[transition-state theory on optB88-vdW//r2SCAN+rVV10] TiN(111), with a full layer of O in the places of the next N, and H on one O in three, reaction O-[C6H11]* + Hf(NMe2)4 → O-Hf(NMe2)3* + [C6H11]NMe2 (Hf(NMe2)4 = tetrakis(dimethylamido)hafnium) at a full inhibitor layer of 3-hexyne (bound by hexyne + H* → C6H11*; 3.1 per nm²), less one molecule per cell,, 1.62 nm² cell, gas at 10 Pa (remark: not checked against measurements; a surface atom is drawn up, over an unknown barrier; from a constrained structure, not a true saddle; other bonds change too; the final products' energy is unknown; with estimated vibrations): log10 of the net rate per site in s⁻¹, ignoring competing reactions (150 °C) = -36.2, log10 of the net rate per site in s⁻¹, ignoring competing reactions (250 °C) = -30.3, log10 of the net rate per site in s⁻¹, ignoring competing reactions (350 °C) = -26.3
[transition-state theory on HSE06-D3(BJ)//r2SCAN+rVV10] methylated amorphous SiO2 (a model of SiOCH), with 2.8 Si-CH3 and 1.4 OH per nm², reaction O-H* + Ru(tmm)(CO)3 → O-Ru(CO)3(tmm·H)* (Ru(tmm)(CO)3 = tricarbonyl(trimethylenemethane)ruthenium) at a full inhibitor layer of (tert-butyl)(dimethylamino)dimethylsilane (bound by SiMe2(tBu)(NMe2) + H* → SiC6H15* + C2H7N; 0.7 per nm²), 1.45 nm² cell, gas at 10 Pa (remark: not checked against measurements; one patch of a glass that a learned potential made; the product can fall back, so it assumes a further step that takes 1 s; the slab may have a lower form; with estimated vibrations): log10 of the net rate per site in s⁻¹, ignoring competing reactions (150 °C) = -18.7, log10 of the net rate per site in s⁻¹, ignoring competing reactions (250 °C) = -17.8, log10 of the net rate per site in s⁻¹, ignoring competing reactions (350 °C) = -17.1
[transition-state theory on optB88-vdW//r2SCAN+rVV10] OH-terminated disordered RuO2 layer on Ru(0001) at 3.8 OH/nm², modelling native ruthenium oxide, reaction HfCp2Cl2 → Hf(C5H5)Cl2* + C5H5* (with further changes of bonds; HfCp2Cl2 = dichlorobis(cyclopentadienyl)hafnium), surface cell area 1.57 nm², p = 10 Pa (remark: r2SCAN+rVV10 missed its lab check on sticking probabilities; a lower path may exist; includes a rearrangement of the surface; its electronic state is in doubt; one patch of a glass that a learned potential made; other bonds change too; the product can fall back, so it assumes a further step that takes 1 s; with estimated vibrations): log10 of the net rate per site in s⁻¹, ignoring competing reactions (150 °C) = 2.6, log10 of the net rate per site in s⁻¹, ignoring competing reactions (250 °C) = 1.5, log10 of the net rate per site in s⁻¹, ignoring competing reactions (350 °C) = -1.0, log10 of the net rate per site in s⁻¹, ignoring competing reactions (450 °C) = -2.8
[transition-state theory on r2SCAN+rVV10] clean (110) facet of Mo, reaction Ru(acac)2(CO)2 → Ru(acac)(CO)2* + acac* (Ru(acac)2(CO)2 = bis(acetylacetonato)dicarbonylruthenium), surface cell area 1.54 nm², p = 10 Pa (remark: this method missed its lab check on sticking probabilities; a higher saddle may lie on the way; a lower path may exist; a structure isn't fully relaxed; an unconfirmed saddle; the adsorbed molecule has a nearly broken bond; the saddle may be that of another motion; with estimated vibrations): log10 of the net rate per site in s⁻¹, ignoring competing reactions (150 °C) = 4.1, log10 of the net rate per site in s⁻¹, ignoring competing reactions (250 °C) = 4.1, log10 of the net rate per site in s⁻¹, ignoring competing reactions (350 °C) = 4.0, log10 of the net rate per site in s⁻¹, ignoring competing reactions (450 °C) = 3.9